First-principles data

a-SiO2 with 4.1 surface OH sites per nm², band of the antisymmetric Mo-Cl stretch of Cl bonded to Mo (mixed with the skeletal bend at Mo bonded to four Cl and two O; skeletal bend at Si bonded to four O; 2 modes per cell) at the reacting site before the step O-H* + O-MoCl4* → (O)2MoCl3* + HCl (earlier: MoCl5 binds at O-H and loses Cl as HCl), A_cell = 1.5 nm² / r²SCAN+rVV10 (remark: one small patch, and a learned potential made the glass; less sure, as it couples to atoms that were held) / contribution of the assigned motion to the band: 49 %
adsorbate-free Mo(110), band of the rock of CH3 bonded to Mo and Si (the lower in wavenumber of 2 such; 3 modes per cell) at the reacting site before the step F* + SiMe3* → SiMe3F (earlier: SiMe3F dissociates at its bond to F), A_cell = 1.1 nm² / r²SCAN+rVV10 / contribution of the assigned motion to the band: 80 %
hydroxylated (111) facet of bixbyite-structured In2O3 with 3.4 bridged OH groups/nm², band of the symmetric In-O stretch of OH bonded to three In (mixed with the In-O stretch of OH bonded to Hf and In; one mode per cell) at the reacting site after the step O-H* + HfCl4 → O-HfCl3* + HCl, A_cell = 1.8 nm² / r²SCAN+rVV10 (remark: the product may have lower forms; less sure, as it couples to atoms that were held) / contribution of the assigned motion to the band: 61 %
hydroxylated α-Al2O3(0001) (15.3 bridging OH/nm²), band of the C-C stretch of CH3 bonded to C (one mode per cell) at the reacting site after the step O-H* + Hf(MeCp)2Me(OMe) → O-Hf(MeCp)2(OMe)* + CH4, A_cell = 1.4 nm² / r²SCAN+rVV10 (remark: the product may have lower forms) / contribution of the assigned motion to the band: 29 %
p(2×2)-O on Ru(0001) at a quarter monolayer in hcp hollows, band of the rock of CH2 bonded to C and two Ru (one mode per cell) at the reacting site after the step ZnEt2 → ZnEt* + Et*, A_cell = 1.0 nm² / r²SCAN+rVV10 (remark: the product may have lower forms) / contribution of the assigned motion to the band: 58 %
La2O3(0001) (hexagonal, hydroxylated, 10.0 OH/nm²), band of the symmetric La-O stretch of OH bonded to Hf and two La (mixed with the antisymmetric La-O stretch of O bonded to Hf and three La; skeletal bend at Hf bonded to two Cl and four O; one mode per cell) at the reacting site after the step O-HfCl3* + H2O → O-HfCl2(OH)* + HCl (earlier: HfCl4 binds at O-H and loses Cl as HCl), A_cell = 1.2 nm² / r²SCAN+rVV10 (remark: one of several forms of this termination; the product may have lower forms; less sure, as it couples to atoms that were held) / contribution of the assigned motion to the band: 25 %